Simulation summary

Within HISS, the (110) surface of TaMnCo2 (space group Fm-3m) (8.3 Å film) is found to have a density of states within about 0.2 eV of the Fermi level of 0.192 states/eV per atom, a spin polarisation near the Fermi level of 83.69 % and a largest spin moment on one atom of 4.218 μB.
Within DFT (r2SCAN), NaLiBe2As2 (space group P-3m1) is found to have a lattice constant a of 3.787 Å and a lattice constant c of 8.245 Å.
the (100) Au₂Zn₂In surface (space group P4/mbm) (7.8 Å thick layer) was studied in HISS+SOC, where its computed band gap equals 0.0 eV.
Within BLYP, Se substituting for Mg in MgC2 (space group P42/mnm) (1 in 16) (remark: doubtful: it includes the strain energy of another functional's geometry) is found to have a substitution energy of 5.5 eV.